Calculated properties

crystal  symmetry  theory  remark  result
Bi2Si3S9  P63/m  HSE06  -  a-axis lattice constant 8.482 Å; lattice parameter c 12.14 Å; ρ 3.473 g/cc; average nearest-neighbor distance 2.185 Å; average distance between Bi and its 3 nearest neighbours 2.593 Å
K2Al2SeSTe2  C2  r2SCAN+D3(BJ)  doubtful: it includes the strain energy of another functional's geometry  mixing energy relative to KAlSTe and KAlSeTe in the I212121 structure -1.178 meV per atom